DFT results

compound, symmetry, functional, result
CuPbH₄, P4/mmm, PBEsol, theoretical band-gap energy 0.0 eV
Ge₂Sb₂STe₄, R3m, rev-vdW-DF2, volume 29 Å³ per atom
Mn₂Ti₇Ag₂O₁₉, C2/m, PBE+U, maximum site-projected spin moment 3.330 μB
ordered Hf₀.₆Zr₀.₄N, R3̄m, PBEsol, DOS within ~0.2 eV of EF 0.317 states/eV per atom